{"formula": "Ca3Cu6Zn2", "sg": "Im-3m", "xc": "r2SCAN, from the optical spectrum", "plasma energy of the free electrons [eV]": 4.34}